| crystal | symmetry | case | functional | remark | result |
|---|---|---|---|---|---|
| Ag4Cu3Al | R3m | Pd substituting for Ag (site 1 of 4), 1 in 16 | PET-MAD-S 1.6 (machine-learned potential) | - | substitution energy E_sub -0.46 eV |
| IrRhNi2 | No. 119 | point defect Au_{Rh}, 1 in 9 | r2SCAN | - | substitution energy E_sub 1.19 eV |
| Bi5SbS3Te6 | Cm | sheet, 1 layer | HSE06+D3(BJ) | doubtful: it includes the strain energy of another functional's geometry | formation energy from the elements -0.15 eV/atom |
| TaVO5 | Pnma | Pd substituting for V, 1 in 4 | r2SCAN+rVV10 | doubtful: the moment doesn't fit the electron count, so bands are partly filled on this k-mesh | net spin magnetization integrated over the cell 1.5 Bohr magnetons; largest local spin magnetic moment μ_spin 0.506 Bohr magnetons |
| (10-10)-oriented Sr6RhSb2 surface | No. 189 | 15.0 Å film | PBEsol | doubtful | DOS near E_F (about ±0.2 eV) 0.566 states/eV per atom |
| Au3Ag7In2 | No. 156 | neutral point defect V_{Ag} (site 5 of 7), 48-atom cell, from the pure elements | PBEsol | - | formation energy E_f 0.87 eV |
| Ca2LaAg2Ge2 | - | thin film exposing the (11-20) face, about 11 Å thick (on the ordered crystal's own axes), with Li for the outermost Ag | vdW-DF-cx | - | vacuum work function 2.44 eV |
| NbSn3S8 | - | point defect Zr_{Nb} in a sheet, 1 in 4 | HSE06 | doubtful: it includes the strain energy of another functional's geometry | substitution energy E_sub -2.01 eV |
| (100)-oriented Cs2PdHgCl6 surface | No. 139 | 11.1 Å film | HSE06 | - | calculated E_g (direct) 2.704 eV |
| Mo2STe3 | - | sheet | HSE06 | - | calculated maximum bandgap in the neighbourhood of the Fermi energy 1.524 eV; calculated HOMO-LUMO gap 1.524 eV |
| (110)-oriented Ga2GeSe surface | No. 122 | 8.1 Å film | HSE06 | - | γ_surf 0.57 J m⁻² |
| Ru5Rh7 | P2/m | Au substituting for Rh (next to 5 Rh and 7 Ru), 1 in 14 | PBEsol | - | DOS near E_F (about ±0.4 eV) 1.068 states/eV per atom |
| MgFeBi2O6 | R3 | Li substituting for Mg, 1 in 4 | BEEF-vdW | - | DOS near E_F (about ±0.4 eV) 0.293 states/eV per atom; spin polarisation in the vicinity of the Fermi level -97.51 %; net spin magnetization integrated over the cell 8.998 Bohr magnetons; largest local spin magnetic moment μ_spin 1.912 Bohr magnetons |
| In3Sn | Pm-3m | - | r2SCAN | doubtful | DOS near E_F (about ±0.4 eV) 0.520 states/eV per atom |
| (010)-oriented MnFe2Ni3 surface | No. 38 | 3.4 Å film | HSE06 | - | net spin moment 2.28 μB/atom |
| ordered GaP0.25As0.5Sb0.25 | No. 115 | point defect S_{As}, 1 in 8 | vdW-DF-C09 | doubtful: it includes the strain energy of another functional's geometry | substitution energy E_sub -0.19 eV |